Calculated properties

SevenNet-l3i5 (machine-learned potential) predicts that intermetallic Ga2Pt [P4/mmm, No. 123] has an E_form of -0.40 eV/atom.
LDA gives HgMg3S2Se2 [P3m1, No. 156] an E_form of -1.01 eV/atom.
PBE gives zinc-blende HfC an E_form of -0.33 eV/atom. In the lab, HfC (NaCl type, Fm-3m) shows a formation enthalpy of -219 kJ/mol, or -1.13 eV/atom.
PET-MAD-S 1.6 (machine-learned potential) gives Al5P3As2 [I-4m2] an E_form of -0.68 eV/atom.
r2SCAN+D3(BJ) predicts that Nb2S3Se [P3m1, No. 156] has an E_form of -1.20 eV/atom.
PBE predicts that ZrTa2NbN4 [P3m1] has an E_form of -0.86 eV/atom.
PBEsol gives TaTi2Si6 (tantalum titanium silicide) [C222, No. 21] an E_form of -0.65 eV/atom.
PBE gives TaTiSiGe [Pmm2, No. 25] (remark: doubtful: it includes the strain energy of another functional's geometry) an E_form of -0.32 eV/atom.
PBEsol predicts that V2Si (vanadium silicide) [P6_3/mmc, No. 194] has an E_form of -0.41 eV/atom.
rVV10 predicts that Ge2InGaTe5 [P3m1, No. 156] has an E_form of -0.14 eV/atom.
PBE predicts that intermetallic ErTiCo11 [Imm2, No. 44] has an E_form of -0.14 eV/atom.
LDA gives intermetallic CrFeBi2 [P-3m1, No. 164] (remark: doubtful: it includes the strain energy of another functional's geometry) an E_form of 0.74 eV/atom.
PET-OMat-S (machine-learned potential) predicts that SrNiSnH [P4/nmm] has an E_form of -0.42 eV/atom.
SevenNet-l3i5 (machine-learned potential) predicts that Cs3ErBr6 (cesium erbium bromide) [Fm-3m, No. 225] has an E_form of -1.94 eV/atom.
PBEsol gives intermetallic AuCuSn2 [P-3m1, No. 164] an E_form of -0.16 eV/atom.
SevenNet-l3i5 (machine-learned potential) predicts that AgHgAsTe3 [Cc] has an E_form of -0.06 eV/atom.
PBEsol gives BaSrHfRuO6 [F-43m] (remark: doubtful: it includes the strain energy of another functional's geometry) an E_form of -2.70 eV/atom.
PBEsol gives MgZnSc4O8 [F-43m] (remark: doubtful: it includes the strain energy of another functional's geometry) an E_form of -3.16 eV/atom.
PBE+D3 gives Al2TeSe [R3m, No. 160] an E_form of -0.53 eV/atom.
MACE-MPA-0 (machine-learned potential) predicts that Ge5Si2C [P3m1, No. 156] has an E_form of 0.30 eV/atom.
RPBE predicts that Sr2NiMoSe6 [Fm-3m] (remark: doubtful: it includes the strain energy of another functional's geometry) has an E_form of -0.65 eV/atom.
r2SCAN gives PdSb [F-43m] an E_form of -0.04 eV/atom.
r2SCAN+rVV10 predicts that Li4HfCO6 [C2, No. 5] has an E_form of -2.38 eV/atom.
PBEsol predicts that PbSi3C2Ge2 [Cmm2, No. 35] (remark: doubtful: it includes the strain energy of another functional's geometry) has an E_form of 0.43 eV/atom.